Simulation summary

Task: estimate the hybrid DFT (HSE06) result for HfO2 in the monoclinic P21/c phase with cation-site fractions of 3.12% Gd and 3.12% Sc and a compensating O-site vacancy fraction of 1.56% (stress-free, one quasi-random Hf30GdScO63 cell).
Answer: mean static dielectric constant at fixed strain 16.9, minimum principal static dielectric constant (clamped, constant strain) 14.4, intermediate principal value of the clamped static dielectric tensor 17.4 and highest principal component of the static clamped-strain permittivity 18.8